La4CS2 (space group Cmmm, orthorhombic) by hybrid DFT (HSE06) => volume 27.7 Å^3/atom
Ti2SiPTe2 (space group P-4m2, tetragonal) by rVV10 => volume 20.9 Å^3/atom